First-principles data

In experiments on Ta2NdCsO7 (phase not stated), the band gap is 4.4 eV (powder).
Task: estimate the HSE06 result for Ta₂NdCsO₇ (space group #123) (remark: 4f levels left out).
Answer: calculated minimum direct band gap 3.97 eV, calculated energy gap including spin-orbit interaction 3.62 eV and calculated direct band gap with SOC 3.88 eV

Task: estimate the HSE06 result for Mg(O2)F2 (space group C2/m).
Answer: calculated minimum direct band gap 4.68 eV

Task: estimate the HSE06 result for Na₂Cs₃I₅ (space group #71).
Answer: calculated minimum direct band gap 4.74 eV, calculated energy gap including spin-orbit interaction 4.43 eV and calculated direct band gap with SOC 4.43 eV

Task: estimate the HSE06 result for Ba₆P₃N (space group #148).
Answer: calculated minimum direct band gap 1.45 eV and calculated energy gap including spin-orbit interaction 1.35 eV

Q: What does HSE06 give for BiTlBa (space group #156)?
A: The calculated minimum direct band gap is 1.04 eV, the calculated energy gap including spin-orbit interaction is 0.19 eV and the calculated direct band gap with SOC is 0.28 eV.

Task: estimate the HSE06 result for VLiKF₆ (space group #5).
Answer: calculated minimum direct band gap 3.41 eV

Q: What does HSE06 give for FeRaLiF₆ (space group #149)?
A: The calculated minimum direct band gap is 5.37 eV and the calculated energy gap including spin-orbit interaction is 5.29 eV.

Task: estimate the HSE06 result for AlFeCsH₆ (space group #149).
Answer: calculated minimum direct band gap 3.17 eV and calculated energy gap including spin-orbit interaction 2.94 eV

Q: What does HSE06 give for In₄MnZnSe₈ (space group #81)?
A: The calculated minimum direct band gap is 1.99 eV.

Task: estimate the HSE06 result for CaNaBr₃ (space group #148).
Answer: calculated minimum direct band gap 5.86 eV, calculated energy gap including spin-orbit interaction 5.71 eV and calculated direct band gap with SOC 5.71 eV

Task: estimate the HSE06 result for V₄YbO₈ (space group #14).
Answer: calculated minimum direct band gap 1.43 eV

Q: What does HSE06 give for VKBr₂F₄ (space group #12)?
A: The calculated minimum direct band gap is 1.72 eV and the calculated energy gap including spin-orbit interaction is 1.69 eV.

Task: estimate the HSE06 result for YBa₂CsBr₈ (space group #10).
Answer: calculated minimum direct band gap 5.08 eV and calculated energy gap including spin-orbit interaction 4.77 eV

Task: estimate the HSE06 result for BaZn₂B₂O₆ (space group #19).
Answer: calculated minimum direct band gap 5.31 eV and calculated energy gap including spin-orbit interaction 5.20 eV

Task: estimate the HSE06 result for Sc(ClO₄)₂(OH)·H₂O (space group #14).
Answer: calculated minimum direct band gap 6.56 eV and calculated energy gap including spin-orbit interaction 6.56 eV

Q: What does HSE06 give for Mn₂ZnMgO₆ (space group #146)?
A: The calculated minimum direct band gap is 3.62 eV.

Task: estimate the HSE06 result for Pu(HF2)F3 (space group C2/c).
Answer: calculated minimum direct band gap 3.94 eV

Q: What does HSE06 give for CdCs₄Ge₂O₇ (space group #2)?
A: The calculated minimum direct band gap is 3.88 eV and the calculated energy gap including spin-orbit interaction is 3.72 eV.

Q: What does HSE06 give for Rb₂O₂Br (space group #12)?
A: The calculated minimum direct band gap is 2.77 eV.

Q: What does HSE06 give for AcAs (space group Fm-3m)?
A: The calculated minimum direct band gap is 0.70 eV, the calculated energy gap including spin-orbit interaction is 0.26 eV and the calculated direct band gap with SOC is 0.39 eV.

Q: What does HSE06 give for CsRb2VO4 (space group Pmn21)?
A: The calculated minimum direct band gap is 4.98 eV and the calculated energy gap including spin-orbit interaction is 4.98 eV.

Task: estimate the HSE06 result for LiAcMgSe3 (space group P21/m).
Answer: calculated minimum direct band gap 2.45 eV, calculated energy gap including spin-orbit interaction 2.35 eV and calculated direct band gap with SOC 2.37 eV

Q: What does HSE06 give for Cu3SnP7 (space group P21/m)?
A: The calculated minimum direct band gap is 1.23 eV, the calculated energy gap including spin-orbit interaction is 1.14 eV and the calculated direct band gap with SOC is 1.23 eV.

Q: What does HSE06 give for Tl3VCl6 (space group P21/c)?
A: The calculated minimum direct band gap is 2.57 eV and the calculated energy gap including spin-orbit interaction is 2.55 eV.